DFT results

compound	symmetry	case	functional	remark	C_Q(¹⁴N) [MHz]	quadrupole asymmetry parameter
β-Si3N4	P63/m	As on N's site, charge -1, spin 1/2, on the N site with 3 Si at a mean 1.74 Å, about C1 symmetry, nucleus: N with 3 Si at 1.71 to 1.76 Å, 1.76 Å from the atom with the most spin	HSE06	this charge is never the stable one; the sign means little, as η is near 1	1.38	0.98